Compound, Space group, Theory, Atomic volume [Å³/atom]
V6O7F5, P1, r²SCAN+U, 10.8
AcTl2SbS4, Imma, r²SCAN+rVV10, 27.9
Rh5La2C3, P4/mbm, r²SCAN, 15.9
Sn3Ni12Ti, P4/mmm, r²SCAN, 12.2